Computed values

MoO(C₆H₆)/Mo(321) by RPBE//rev-vdW-DF2 (remark: the same calculation in rev-vdW-DF2 missed its lab check) → formation energy (against Mo(s), CH4(g), H2O(g) and H2(g)) 4.82 eV
Cl on O's site in amorphous InGaZnO4 (cooled at 270 K/ps), at an O site originally bonded to Ga at 1.82 Å, Ga at 1.84 Å, In at 2.31 Å, Fermi level at the conduction band minimum, against ½Cl2 and ½O2 by HSE06 hybrid DFT (remark: a learned potential made the glass; not checked against measurements; one site in one model; may include the glass's own relaxation; includes a lasting rearrangement of the glass) → formation energy (charge -1) 3.03 eV
CHC adsorbed on Ir(111) precovered with 4.8 CH3C per nm², 1.03 nm² cell by rev-vdW-DF2 (remark: this method missed its lab check on clean surfaces) → formation energy (against CH4(g) and H2(g)) 3.01 eV, change in adsorption energy from the clean surface (positive if weaker) 0.50 eV
Ru(0001) with adsorbed cyclo-C(CHC)CCCHCHCH by optB88-vdW//rev-vdW-DF2 (remark: the same calculation in rev-vdW-DF2 missed its lab check) → formation energy (against CH4(g) and H2(g)) 7.75 eV
CH₃O on Rh(111) with 6.0 preadsorbed CO per nm², cell cross-section 1.01 nm^2 by r2SCAN+rVV10//rev-vdW-DF2 (remark: the same calculation in rev-vdW-DF2 missed its lab check on clean surfaces; the slab's lower magnetic state isn't used) → formation energy (against CH4(g), H2O(g) and H2(g)) 0.54 eV, change in adsorption energy from the clean surface (positive if weaker) -0.25 eV